DFT results

With r2SCAN+rVV10, we obtain for a Mo_i center in cristobalite-like germanium diselenide [I-42d] (remark: this charge state isn't settled) a molybdenum Bader net charge at a total defect charge of -2 of 0.92 e and a molybdenum Bader net charge at a total defect charge of -3 of 1.05 e.